First-principles data

We ran DFT-HSE06 on C on O's site next to La on Hf's site in monoclinic HfO2 (space group P21/c) (on the O site with 4 Hf neighbours at a mean 2.20 Å, net spin 1 μB at charge -2 and 0 μB at charge -3, in a metastable form at charge -3) (remark: the pair isn't bound at some charges) and found that its mass-weighted atomic displacement between the relaxed -2 and -3 charge states is 2.79 amu^½ Å and its largest atom displacement on changing charge state, -2/-3 is 0.11 Å. When gallium-site antimony (Sb_Ga) in cubic gallium(III) arsenide (spin magnetic moments of 1 and 0 μB in charge states +1 and 0, respectively) is calculated with DFT-r2SCAN, the mass-weighted atomic displacement between the relaxed +1 and 0 charge states is 2.68 amu^½ Å and the largest atom displacement on changing charge state, +1/0 is 0.11 Å. When a nitrogen–tin defect pair (N_O–Sn_In) in monoclinic indium gallium zinc oxide (space group P2/m) (ordered cations, In-site coordination 6 O (2.19 Å mean) and O-site coordination 3 In + 1 Zn (2.12 Å mean), magnetic moment 2 μB at charge +2 and 1 μB at charge +1, metastable structure in charge state +1) is calculated with DD-r²SCAN (remark: one charge is never the lowest (negative U); the pair isn't bound at some charges), the mass-weighted atomic displacement between the relaxed +2 and +1 charge states is 3.24 amu^½ Å and the largest atom displacement on changing charge state, +2/+1 is 0.18 Å. When a germanium monovacancy (V_Ge) in α-quartz germanium oxide (total magnetic moment 1 μB for q = -1 and 0 μB for q = -2, metastable configuration at q = -1) is calculated with DD-r²SCAN (remark: one charge is never the lowest (negative U)), the mass-weighted atomic displacement between the relaxed -1 and -2 charge states is 7.59 amu^½ Å and the largest atom displacement on changing charge state, -1/-2 is 1.06 Å. We ran HISS on a calcium–vacancy defect pair (Ca_Al–V_N) in wurtzite aluminium nitride (space group P63mc) (spin magnetic moments of 0 and 1 μB in charge states +2 and +1, respectively) and found that its mass-weighted atomic displacement between the relaxed +2 and +1 charge states is 2.61 amu^½ Å and its largest atom displacement on changing charge state, +2/+1 is 0.31 Å. We ran DFT-HSE06 on interstitial H atom in the vicinity of the a-La2O3/a-SiO2 interface (interface 2, depth 1.6 Å into a-La2O3, CN(La) = 1 and CN(O) = 1 for charge +1, CN(La) = 4 for charge -1) (remark: one site in one model; includes a wider rearrangement of the stack; not converged with the cell's size; its depth differs with its charge; this method missed its lab check; includes rebonding) and found that its ΔQ between the relaxed geometries of charge states +1 and -1 is 23.2 amu^½ Å. When substitutional cadmium (Cd_C) in cubic carbon (space group Fd-3m) (spin magnetic moments of 1 and 0 μB in charge states -1 and -2, respectively) is calculated with DD-r²SCAN, the mass-weighted atomic displacement between the relaxed -1 and -2 charge states is 0.53 amu^½ Å and the largest atom displacement on changing charge state, -1/-2 is 0.04 Å. We ran DFT-r2SCAN on titanium-site silver (Ag_Ti) in tetragonal strontium titanium oxide (space group I4/mcm) (spin magnetic moments of 1 and 0 μB in charge states -2 and -3, respectively) (remark: depends on the cell's size; may include a distortion of the host itself) and found that its mass-weighted atomic displacement between the relaxed -2 and -3 charge states is 4.53 amu^½ Å and its largest atom displacement on changing charge state, -2/-3 is 0.34 Å. We ran DFT-HSE06 on indium-site rhodium (Rh_In) in bixbyite indium sesquioxide (on In bonded to 6 O at 2.18 Å on average, magnetization 1 μB per cell at charge +1 and 0 μB per cell at charge 0) and found that its mass-weighted atomic displacement between the relaxed +1 and 0 charge states is 1.31 amu^½ Å and its largest atom displacement on changing charge state, +1/0 is 0.09 Å. When oxygen-site nitrogen (N_O) in anatase titania (spin magnetic moments of 1 and 0 μB in charge states 0 and -1, respectively) is calculated with DD-r²SCAN (remark: one charge is never the lowest (negative U)), the mass-weighted atomic displacement between the relaxed 0 and -1 charge states is 1.67 amu^½ Å and the largest atom displacement on changing charge state, 0/-1 is 0.12 Å. We ran DFT-HSE06 on oxygen-site arsenic (As_O) in baddeleyite (zirconium oxide) (on O bonded to 3 Zr at 2.09 Å on average, magnetization 0 μB per cell at charge +7 and 1 μB per cell at charge +6) (remark: it has rearranged away from the named sites; one charge is never the lowest (negative U); an unsure charge correction) and found that its mass-weighted atomic displacement between the relaxed +7 and +6 charge states is 5.67 amu^½ Å and its largest atom displacement on changing charge state, +7/+6 is 0.61 Å. When aluminum-site tantalum (Ta_Al) in sapphire (aluminium oxide) (total magnetic moment 1 μB for q = -3 and 0 μB for q = -4, metastable configuration at q = -3) is calculated with HISS (remark: one charge is never the lowest (negative U); an unsure charge correction), the mass-weighted atomic displacement between the relaxed -3 and -4 charge states is 1.87 amu^½ Å and the largest atom displacement on changing charge state, -3/-4 is 0.18 Å. When a gold–chromium defect pair (Au_Si–Cr_i) in c-elemental silicon (spin magnetic moments of 2 and 3 μB in charge states +1 and 0, respectively) is calculated with DFT-r2SCAN (remark: may be a broken-symmetry spin state), the mass-weighted atomic displacement between the relaxed +1 and 0 charge states is 0.82 amu^½ Å and the largest atom displacement on changing charge state, +1/0 is 0.04 Å. We ran DFT-HSE06 on an O vacancy near the interface of Al2SiO5 on GaN(0001) (3.7 Å into the amorphous Al2SiO5 from interface 2, the N face, (000-1), of GaN against Al2SiO5, at a site bonded to 1 Al + 1 Si) (remark: one site in one model; includes a wider rearrangement of the stack; not converged with the cell's size; a lower structure may be missing; this method missed its lab check; includes rebonding) and found that its ΔQ between the relaxed geometries of charge states +2 and 0 is 18.2 amu^½ Å. When an O vacancy near the interface of SiO2-on-Si(001) (structure model 3) (0.4 Å deep in the a-SiO2 layer measured from interface 1, bonded to 2 Si) is calculated with DFT-HSE06 (remark: one site in one model; one charge is only metastable; this method missed its lab check; includes rebonding), the ΔQ between the relaxed geometries of charge states +2 and 0 is 10.6 amu^½ Å. We ran HISS on a gallium interstitial (Ga_i) in zinc-blende gallium(III) phosphide (space group F-43m) (spin magnetic moments of 0 and 1 μB in charge states +1 and 0, respectively) (remark: one charge is never the lowest (negative U)) and found that its mass-weighted atomic displacement between the relaxed +1 and 0 charge states is 11.66 amu^½ Å and its largest atom displacement on changing charge state, +1/0 is 1.15 Å.